Q: What does ωB97X-D3(BJ) give for the gas-phase reaction Mo(cyclo[CH2CHCHCHCHCHCH])(CO)2 + SiH3OH → MoH(cyclo[CH2CHCHCHCHCHCH])(OSiH3)(CO)2 (second reactant: a molecular model of a lone silanol, in its smallest model; surface modeled: silica)?
A: The entropy of activation at 298 K and 1 bar (singlet pathway, from separated reactants) is -180.5 J/(mol K) and the zero-point energy correction to the activation enthalpy from separated reactants (singlet pathway) is -5.3 kJ/mol.

Task: estimate the ωB97X-D3(BJ) result for the gas-phase protolysis Cu(acac)2 + HI → Cu(acac)I + Hacac (Hacac: acetylacetone (enol), acac: acetylacetonate).
Answer: entropy change from separated reactants to the transition state on the doublet potential energy surface at 298 K and 1 bar -155.2 J/(mol K) and ZPE contribution to ΔH‡ relative to the separated reactants on the doublet surface 9.0 kJ/mol

Q: What does ωB97X-D3(BJ) give for the gas-phase abstraction SiHCl3 + CF3 → SiCl3 + CHF3?
A: The entropy change from separated reactants to the transition state on the doublet potential energy surface at 298 K and 1 bar is -137.6 J/(mol K) and the ZPE contribution to ΔH‡ relative to the separated reactants on the doublet surface is -7.7 kJ/mol.

Q: What does ωB97X-D3(BJ) give for the gas-phase silylation TaF5 + Si2Cl6 → Ta(SiCl3)F4 + SiCl3F?
A: The entropy of activation at 298 K and 1 bar (singlet pathway, from separated reactants) is -191.6 J/(mol K) and the zero-point energy correction to the activation enthalpy from separated reactants (singlet pathway) is 3.6 kJ/mol.

Task: estimate the ωB97X-D3(BJ) result for the bimolecular oxidative-addition reaction between RhCl(PF3)(g) and NH3(g) producing RhH(NH2)Cl(PF3)(g).
Answer: entropy of activation at 298 K and 1 bar (singlet pathway, from separated reactants) -154.2 J/(mol K) and zero-point energy correction to the activation enthalpy from separated reactants (singlet pathway) -1.2 kJ/mol

Q: What does ωB97X-D3(BJ) give for HfCl4 + SiH2I2 → HfCl3I + SiH2ClI (gas-phase ligand exchange)?
A: The entropy of activation at 298 K and 1 bar (singlet pathway, from separated reactants) is -168.0 J/(mol K) and the zero-point energy correction to the activation enthalpy from separated reactants (singlet pathway) is 2.9 kJ/mol.

Q: What does ωB97X-D3(BJ) give for the reaction CuI(g) + SiH4(g) → Cu(SiH3)(g) + HI(g)?
A: The entropy of activation at 298 K and 1 bar (singlet pathway, from separated reactants) is -107.4 J/(mol K) and the zero-point energy correction to the activation enthalpy from separated reactants (singlet pathway) is -5.5 kJ/mol.

Q: What does ωB97X-D3(BJ) give for the gas-phase reaction CH3CH2SH + Si(OCH3)(OSiH3)3 → Si(OH)(OSiH3)3 + CH3CH2SCH3 (second reactant: a molecular model of a methoxy group; surface modeled: silica)?
A: The entropy of activation at 298 K and 1 bar (singlet pathway, from separated reactants) is -198.4 J/(mol K) and the zero-point energy correction to the activation enthalpy from separated reactants (singlet pathway) is -3.2 kJ/mol.